Calculations on tetragonal CaMnCuAs$_2$ (#119) with DFT (r2SCAN) yield a volume-normalised absorption cross-section of a small spherical particle in water over 400–700 nm of 12 μm²/μm³ and a volume-normalised absorption cross-section of a small spherical particle in water over 700–1350 nm of 10 μm²/μm³. Calculations on tetragonal Hf$_2$MnPt (#123) with DFT (r2SCAN) yield a volume-normalised absorption cross-section of a small spherical particle in water over 400–700 nm of 22 μm²/μm³ and a volume-normalised absorption cross-section of a small spherical particle in water over 700–1350 nm of 5.8 μm²/μm³.